First-principles data

hydrogen interstitial (H_i) in amorphous In-W oxide with In:W = 14:1, 156-atom sample no. 2 by r²SCAN + transition-state theory (remark: a learned potential made the glass; the activation energy is too high, to judge by measurements on In-Ga-Zn oxides) => activation energy of the defect's diffusivity (charge +1, 100 to 400 °C) 0.97 eV, log10 of the diffusivity's Arrhenius prefactor in cm²/s (charge +1, 100 to 400 °C) -1.6
interstitial H in amorphous In-Ga-Sn-Zn oxide (In:Ga:Sn:Zn = 2:1:1:2), 145-atom sample no. 3 by DD-PBE0 + transition-state theory with r²SCAN prefactors (remark: a learned potential made the glass; the activation energy is too high, to judge by measurements on In-Ga-Zn oxides) => activation energy of the defect's diffusivity (charge +1, 100 to 400 °C) 0.98 eV, log10 of the diffusivity's Arrhenius prefactor in cm²/s (charge +1, 100 to 400 °C) -1.6